Computed values

| Formula | Case | Method | Remark | Energy change on forming the product from the separated reactants [eV] |
|---|---|---|---|---|
| (2×1) Si(100) with one fluorine atom chemisorbed on each atom of the surface dimers | etch step (*Ge)(*Si)(*SiF)SiF + F(g) → (*Ge)(*SiF)SiF2 + *Si• (F• breaking the Si-Si back bond; Ge in place of one of the site's Si neighbours), in-plane cell area of 1.18 nm² | HSE06-D3(BJ)//r2SCAN+rVV10 | not checked against measurements | -3.49 |